DFT results

## NaRhTe2 (R-3m)
PET-OMat-S (machine-learned potential) results
B0: 31 GPa

## wurtzite BeO (P6_3mc)
PET-OMAD-S (machine-learned potential) results
B0: 209 GPa
measured: bulk modulus = 220 GPa

## ordered Sn0.5Ge0.5S2 (I-4)
PET-OMAD-S (machine-learned potential) results
B0: 16 GPa

## Al3ZnCa3Ge2 (P-62m)
PBEsol results
B0: 61 GPa

## LaGe2TaO8 (I-4m2)
PET-OMat-S (machine-learned potential) results
B0: 169 GPa

## Ga2Hf6C (P4/mmm)
MACE-MPA-0 (machine-learned potential) results
B0: 138 GPa

## Al2NP (R3m)
rev-vdW-DF2 results
B0: 110 GPa

## Ga3InTeSe3 (Cm)
HSE06+D3(BJ) results
B0: 33 GPa

## Al2MoTi3C2 (P3m1)
PBEsol results
B0: 161 GPa

## ZrNbW4 (F-43m)
PET-OMAD-S (machine-learned potential) results
B0: 227 GPa

## SnGaNi (F-43m)
r2SCAN results
B0: 107 GPa

## ZrHf2SSe5 (P3m1)
rVV10 results
B0: 36 GPa

## Al2In3NSb4 (R3m)
PET-OMAD-S (machine-learned potential) results
B0: 50 GPa

## Mn3Cd3S2Se4 (P-3m1)
PBEsol results
remark: not the ground state
B0: 61 GPa

## Sr2ZnCuAs2 (P-6m2)
HSE06 results
B0: 53 GPa

## AuSrBaAs (F-43m)
HSE06 results
B0: 40 GPa

## LaYO3 (P21/m)
r2SCAN results
B0: 129 GPa

## VNb4N5 (Amm2)
MACE-MPA-0 (machine-learned potential) results
B0: 355 GPa

## Ru5Nb (Cmmm)
PBEsol results
B0: 303 GPa

## Hf2GePtS8 (C2/m)
PBEsol results
B0: 45 GPa

## Hg2Cd4Se4TeS (Cm)
PBEsol results
B0: 50 GPa

## KTlIn2Cl4 (P2/m)
PBEsol results
B0: 22 GPa

## MgZr3 (P-6m2)
PBEsol results
B0: 77 GPa

## SnSi5C4Ge2 (P3m1)
SevenNet-0 (machine-learned potential) results
B0: 122 GPa

## HfZrSbP (R3m)
PET-OMat-S (machine-learned potential) results
B0: 112 GPa

## Ga2ZrSi (P4/mmm)
PET-MAD-S 1.6 (machine-learned potential) results
B0: 87 GPa

## Al4NPSb2 (Pm)
MACE-MPA-0 (machine-learned potential) results
B0: 70 GPa

## ZnGaAlSO3 (P1)
SevenNet-0 (machine-learned potential) results
B0: 78 GPa

## MgCd2S2Te (P3m1)
PBEsol results
B0: 50 GPa

## SnAgBa (P4/nmm)
HSE06 results
B0: 34 GPa

## Ga4PBi2Sb (R3m)
PET-OMAD-S (machine-learned potential) results
B0: 48 GPa

## AlZrSc (P4/nmm)
SevenNet-l3i5 (machine-learned potential) results
B0: 75 GPa